- Pbca PdS2(001) on Pbam Ca2SnO4(010): r2SCAN+rVV10 work of separation per unit area 0.60 J/m², closest atomic contact across the interface 1.69 Å, interfacial dipole shift 1.70 eV
- Fd-3m Ge(100) on Pnnm RuAs2(101): r2SCAN+rVV10 work of separation per unit area 1.80 J/m², closest atomic contact across the interface 2.43 Å, interfacial dipole shift -0.36 eV